First-principles data

crystal, space group, system, functional, remark, computed band gap [eV], measured
C10H10Cl4N2Zn, P21/c, -, CAM-B3LYP, -, 6.37, -
AlFe3, Fm-3m, "+1.5% uniaxial strain along [110], other dimensions held", MS-B86bl, -, 0.00, "unstrained AlFe3 (Fm-3m): band gap 0 eV (metallic, no gap)"
CoNi6PtSi8, Pm, -2% biaxial strain in the (001) plane, DFT (LDA), -, 0.00, -
Sb2U, P4/nmm, +1.5% uniaxial strain along [110], DFT (r2SCAN), -, 0.00, "unstrained Sb2U (P4/nmm): band gap 0 eV (a metal, no gap)"
SrHOCl, P63mc, +0.75% biaxial strain in the (11-20) plane, sX-LDA, -, 5.95, -
Co3Si, P6_3/mmc, "+3% uniaxial strain along [0001], other dimensions held", BEEF-vdW, -, 0.00, "unstrained Co3Si (phase not stated): band gap 0 eV (metallic, no gap)"
Ca2Ni2O5, P4/mmm, "+3.6% biaxial strain in the (110) plane, other dimensions held", DFT (r2SCAN), -, 0.00, -
BiCuO2, P2_1/m, -2.25% biaxial strain in the (001) plane, GW (G0W0 from PBE), -, 1.11, -
Ba2MnO8P2, C2/m, +1.6% biaxial strain in the (001) plane, HISS, -, 4.61, -
Ag5F4I, I4/m, +0.75% biaxial strain in the (001) plane, hybrid DFT (HSE06), -, 1.69, -
Mn3NiS6, R-3, -, DFT (r2SCAN), doubtful, 0.00, -
BaMoSe4, I4_1/a, -, hybrid DFT (HSE06), -, 1.23, -
O4TiW, C2/m, -, DFT (r2SCAN), -, 0.00, -
IrNi3Pt4, I4/mmm, -, WC, -, 0.00, -
C3H6N8, P-1, "+2% biaxial strain in the (001) plane, other dimensions held", HISS, -, 5.95, -
CoSi7V6, P4/mmm, -, hybrid DFT (HSE06), -, 0.00, -